Within transition-state theory on HSE06-D3(BJ)//r2SCAN+rVV10, (cyclopentadienyl)tris(dimethylamido)hafnium adsorbed on a full inhibitor layer of (dimethylamino)dimethyl(octyl)silane (bound by SiMe2(nOct)(NMe2) + H* → SiC10H23* + C2H7N; 2.8 per nm²) on non-crystalline SiO₂ with 4.1 surface OH groups per square nanometer (1.45 nm² surface unit cell) (remark: not checked against measurements; one patch of a glass that a learned potential made; the slab has a lower form; with estimated vibrations) is found to have a Arrhenius activation energy of molecular desorption (250 °C) of 0.97 eV, a log10 of the rate constant of molecular desorption in s⁻¹ (150 °C) of 7.6, a log10 of the rate constant of molecular desorption in s⁻¹ (250 °C) of 9.8 and a log10 of the rate constant of molecular desorption in s⁻¹ (350 °C) of 11.3.
Bis(ethylbenzene)molybdenum adsorbed on model native oxide of Mo: a-MoO₃, 4.1 OH nm⁻² (1.46 nm² surface unit cell) was studied in transition-state theory on HSE06-D3(BJ)//r2SCAN+rVV10 (remark: not checked against measurements; one patch of a glass that a learned potential made), where its Arrhenius activation energy of molecular desorption (250 °C) equals 2.32 eV, its log10 of the rate constant of molecular desorption in s⁻¹ (150 °C) equals -8.8, its log10 of the rate constant of molecular desorption in s⁻¹ (250 °C) equals -3.5, its log10 of the rate constant of molecular desorption in s⁻¹ (350 °C) equals 0.1 and its log10 of the rate constant of molecular desorption in s⁻¹ (450 °C) equals 2.6.
Within transition-state theory on optB88-vdW//r2SCAN+rVV10, bis(ethylbenzene)molybdenum adsorbed on a full inhibitor layer of aniline (bound by aniline → C6H6N* + ½ H2; 2.7 per nm²), less one molecule per cell, on bare (110) face of tungsten (1.48 nm² surface unit cell) (remark: not checked against measurements; a structure isn't fully relaxed; crowded by its periodic images; with estimated vibrations) is found to have a Arrhenius activation energy of molecular desorption (250 °C) of 1.09 eV, a log10 of the rate constant of molecular desorption in s⁻¹ (150 °C) of 5.5, a log10 of the rate constant of molecular desorption in s⁻¹ (250 °C) of 8.0 and a log10 of the rate constant of molecular desorption in s⁻¹ (350 °C) of 9.6.
Within transition-state theory on rev-vdW-DF2//r2SCAN+rVV10, tricarbonyl(trimethylenemethane)ruthenium adsorbed on a full inhibitor layer of aniline (bound by aniline → C6H6N* + H*; 1.7 per nm²), less one molecule per cell, on adsorbate-free amorphous HfO₂ (1.19 nm² surface unit cell) (remark: not checked against measurements; one patch of a glass that a learned potential made; the reference layer relaxed to a lower form; with estimated vibrations) is found to have a Arrhenius activation energy of molecular desorption (250 °C) of 0.80 eV, a log10 of the rate constant of molecular desorption in s⁻¹ (150 °C) of 8.4, a log10 of the rate constant of molecular desorption in s⁻¹ (250 °C) of 10.2 and a log10 of the rate constant of molecular desorption in s⁻¹ (350 °C) of 11.4.